Computed values

| crystal | space group | case | functional | remark | result |
|---|---|---|---|---|---|
| transfer of the cyclo-C(CH2)CHCHCHCH ligand from the Rh adatom of Rh(cyclo-C(CH2)CHCHCHCH)* to the Rh(211) surface | - | - | harmonic transition-state theory on r2SCAN+rVV10//rev-vdW-DF2 | the same calculation in rev-vdW-DF2 missed its lab check on barriers; an adsorbate's ring lies on the surface, and has nearly left its metal; the slab's lower magnetic state isn't used | log10 of the forward rate constant in s⁻¹ at 200 °C 7.7; log10 of the forward rate constant in s⁻¹ at 300 °C 8.6; log10 of the forward rate constant in s⁻¹ at 400 °C 9.3 |
| hexagonal NbB2 | P6/mmm | osmium substituting for niobium (Os(Nb)) | PBEsol on r2SCAN geometries | not checked against measurements | Os impurity formation energy, referenced to bulk Os and bulk Nb 3.71 eV |
| α-quartz GeO2 | P3121 | sulfur substituting for oxygen (S(O)), charge +1, spin 1/2, about C1 symmetry, nucleus: S with 2 Ge at 2.26 to 2.28 Å, part of the defect and with the most spin | HSE06 | a lower, rearranged state exists; the isotropic part lacks core polarization | smallest-magnitude principal component of A(³³S) -61.1 MHz; ³³S principal hyperfine coupling constant of intermediate magnitude -63.1 MHz; ³³S principal hyperfine coupling constant of largest magnitude 186 MHz |
| the reaction AlH2(iPr-amd)* → AlH(iPr-amd)* + H* on Al-terminated Ni2Al3(10-11) | - | iPr-amd: N,N'-diisopropylacetamidinate | r2SCAN+rVV10//rev-vdW-DF2 | the same calculation in rev-vdW-DF2 missed its lab check | ETS − EIS, with the adsorbed reactant as initial state 0.51 eV; ETS relative to the gas-phase reactant -1.81 eV |
| cubic Cu | Fm-3m | Mg randomly substituted for Cu, 5.8 per 100 lattice sites, atoms at rest, averaged over directions | r2SCAN + Kubo-Greenwood on PBEsol geometries | - | residual electrical resistivity 3.4 μΩ·cm; ρ_res/c (c = defect concentration) 0.59 μΩ cm per % of sites |
| substitutional fluorine impurity (F_O) in an amorphous oxide of In and Ga in the atomic ratio 2:1 | - | at an O site originally bonded to In at 2.12 Å, In at 2.15 Å, In at 2.24 Å, In at 2.26 Å | HISS | a learned potential made the glass; not checked against measurements; one site in one model; one of its charges may have a lower form; it settled at another place or with other bonds; includes a lasting rearrangement of the glass | charge-state transition level (1+/1-) under the CBM -0.95 eV |
| cubic Y2O3 | Ia-3 | calcium substituting for yttrium neighboring the oxygen vacancy (Ca(Y)–V(O)), charge 0, spin 1/2, on the Y site with 6 O at a mean 2.28 Å, about C1 symmetry, nucleus: Y with 5 O at 2.20 to 2.31 Å, 4.24 Å from the atom with the most spin | HSE06 | the isotropic part lacks core polarization | ⁸⁹Y HFC principal value (smallest in magnitude) -65.2 MHz; ⁸⁹Y HFC principal value (middle in magnitude) -65.8 MHz; largest-magnitude principal component of A(⁸⁹Y) -79.7 MHz |
| cubic BN | - | cerium substituting for boron (Ce(B)), in the growth that favours it most, with chemical potentials relative to the elements of -2.07 eV for Ce and -1.16 eV for B | r2SCAN with HSE06 band edges | not converged with the cell's size; not checked against measurements | formation energy E_f of the defect with charge +1 for a Fermi level at the top of the valence band 10.26 eV; formation energy E_f of the defect with charge 0 for a Fermi level at the top of the valence band 14.17 eV; E_form (EF at midgap) 13.16 eV |
| Si-I | - | gold at a substitutional site neighboring germanium at a substitutional site (Au(Si)–Ge(Si)), net spin 2 μB at charge +1 and 3 μB at charge 0 | HISS | the spin is unsure; such barriers missed their lab check, and real ones can be far lower | electron capture barrier from Marcus theory (initial charge state +1) 2.14 eV; hole capture barrier from Marcus theory (initial charge state 0) 0.09 eV |
| subsurface interstitial C under the ferromagnetic Ni(111) surface | - | 2.1 C atoms/nm², most stable site up to 2.15 Å deep | rev-vdW-DF2 | - | perpendicular height of carbon measured from the outermost atoms of the clean surface -0.83 Å; distance between C and the closest Ni atom 1.83 Å; Bader charge on C -0.68 e; change in the slab's magnetic moment -2.8 μ_B |
| tetragonal InAlP2 | P-4m2 | germanium substituting for indium (Ge(In)) | DD-RSH-CAM | a lower state may be missing; this method missed its lab check on levels | spectral width of the emission at room temperature (h⁺ capture, initial q = 0) 0.27 eV |
| bixbyite In2O3 | Ia-3 | N on O's site next to N on O's site, charge +2, spin 1, about C2 symmetry, nucleus: In with 4 O at 2.10 to 2.14 Å and 2 N at 2.25 Å, 2.25 Å from the atom with the most spin | PBEsol on HSE06 geometries | - | indium-115 quadrupole coupling constant eQV_zz/h 213 MHz; integrated spin magnetization in the atom's Voronoi volume 0.028 electrons |
| Mn-decorated Σ5 (310)[001] symmetric tilt GB in face-centred cubic Ir | - | substituting for Ir, 4.28 solute atoms per nm² | PBEsol + Landauer transport | the same calculation in r2SCAN missed its lab check on pure metals' clean boundaries; the solute changed the boundary's structure; what a magnetic solute adds depends strongly on the functional; may not be converged | spin-up specific resistance 1.66 fΩ m²; spin-resolved specific resistance (spin down) 1.41 fΩ m² |
| wurtzite GaN | - | iron substituting for gallium neighboring a lithium interstitial defect (Fe(Ga)–Li(i)), charge 0, spin 2, about Cs symmetry, nucleus: Li with 3 N at 1.89 to 1.98 Å, 1 Fe at 2.33 Å and 5 Ga at 2.34 to 2.45 Å, part of the defect, 2.33 Å from the atom with the most spin | HSE06 | - | a_iso(⁷Li) -0.55 MHz; lithium-7 axial hyperfine parameter (A∥ − a_iso)/2 2.05 MHz; quadrupole coupling constant χ(⁷Li) -0.28 MHz; asymmetry parameter of the electric-field-gradient (EFG) tensor 0.16; integrated spin magnetization in the atom's Voronoi volume -0.001 electrons; Np↑ − Np↓ in the atom's PAW sphere -0.001 electrons |
| amorphous In-Ga-Zn oxide (In:Ga:Zn = 1:1:2) | - | defect-free | LAK on r2SCAN geometries | such values missed their lab check; a learned potential made the glass | mean size of the quadrupole coupling C_Q of ⁶⁷Zn, highest of 8 quenched samples 25.2 MHz; 1σ dispersion of the mean absolute C_Q(⁶⁷Zn) over 8 quenched samples 1.4 MHz; mean size of the quadrupole coupling C_Q of ⁷¹Ga, mean over 8 quenched samples 15.4 MHz; mean size of the quadrupole coupling C_Q of ⁷¹Ga, lowest of 8 quenched samples 13.4 MHz; mean size of the quadrupole coupling C_Q of ⁷¹Ga, highest of 8 quenched samples 17.0 MHz; 1σ sample-to-sample spread in the mean absolute ⁷¹Ga quadrupolar coupling constant C_Q across 8 quenched samples 1.3 MHz |
| cubic GaP | F-43m | gallium recoil atom, bonded to 4 P, 144-atom cell at 0 K, kicked about 3° off [-1-1-1], 68° from pointing at a bonded neighbour, on a line that passes 2.1 Å from the P atom 4.0 Å ahead | r2SCAN molecular dynamics | - | peak displacement of the struck atom (6.91 eV recoil) 2.52 Å; peak displacement of the struck atom (8.29 eV recoil) 2.93 Å; peak displacement of the struck atom (9.09 eV recoil) 3.25 Å; peak displacement of the struck atom (9.95 eV recoil) 4.96 Å |